CaY₃Ga₂ (No. 26) | r2SCAN | elastic constant C11 100 GPa | elastic constant C12 43.7 GPa | elastic constant C13 33.8 GPa | elastic constant C22 84.0 GPa | elastic constant C23 33.9 GPa | elastic constant C33 60.0 GPa
InCrZrS₃ (No. 63) | r2SCAN | absolute value of eQV_zz/h at the chromium nucleus 6.57 MHz | max. NQR freq. (Cr) 3.38 MHz | Vzz(Zr) 4.14 ×10²¹ V/m² | Zr quadrupolar asymmetry parameter ηQ 0.25 | absolute value of eQV_zz/h at the zirconium nucleus 17.6 MHz | max. NQR freq. (Zr) 5.22 MHz